{"compound": "triniobium aluminide (Nb3Al)", "space_group": "Pm-3n", "system": "free-standing (111) slab, 0.49 nm thick,, conduction along [10-1] at 300 K, 7 layers of atoms, each face ending in aluminum", "method": "RPBE on rescaled r2SCAN geometries", "remark": "not checked against measurements; very sensitive to the Fermi level", "Sharvin conductance per unit width with EF shifted by -0.2 eV [G₀/nm]": 3.65, "Sharvin conductance per unit width with EF shifted by -0.1 eV [G₀/nm]": 4.17, "Sharvin conductance per unit width with EF shifted by +0.1 eV [G₀/nm]": 2.18, "Sharvin conductance per unit width with EF shifted by +0.2 eV [G₀/nm]": 2.65}
{"compound": "iridium monosilicide (IrSi)", "space_group": "Pnma", "system": "free-standing (101) slab, 1.25 nm thick,, atomic layers: 18, termination: Ir on Si (both faces), unrelaxed first interlayer spacing: 0.21 Å, temperature: 300 K, current direction: [010]", "method": "PBEsol on rescaled r2SCAN geometries", "remark": "not checked against measurements; functionals differ widely on its moments", "ballistic-limit G/W [G₀/nm]": 10.1, "ballistic conductance normalised to cross-sectional area [×10¹⁵ S/m²]": 0.631, "area-normalized ballistic conductance relative to bulk": 0.910, "bulk-normalized conductivity (CRTA, same τ as bulk)": 0.711}
{"compound": "OsAl", "space_group": "Pm-3m", "system": "free-standing (100) slab, 1.05 nm thick,, conduction along [010] at 300 K, 7 layers of atoms, each face ending in aluminum", "method": "PBEsol + non-self-consistent spin-orbit coupling on rescaled r2SCAN geometries", "remark": "not checked against measurements", "ballistic-limit G/W [G₀/nm]": 12.1, "ballistic conductance normalised to cross-sectional area [×10¹⁵ S/m²]": 0.898, "area-normalized ballistic conductance relative to bulk": 0.741, "bulk-normalized conductivity (CRTA, same τ as bulk)": 0.578}
{"compound": "Al3Hf", "space_group": "I4/mmm", "system": "free-standing (112) slab, 1.41 nm thick,, TiAl3-type structure, 6 atomic layers, 300 K, conduction along [11-1]", "method": "DFT-r2SCAN", "remark": "not checked against measurements", "Sharvin conductance per unit width with EF shifted by -0.2 eV [G₀/nm]": 6.78, "Sharvin conductance per unit width with EF shifted by -0.1 eV [G₀/nm]": 6.32, "Sharvin conductance per unit width with EF shifted by +0.1 eV [G₀/nm]": 7.03, "Sharvin conductance per unit width with EF shifted by +0.2 eV [G₀/nm]": 6.45}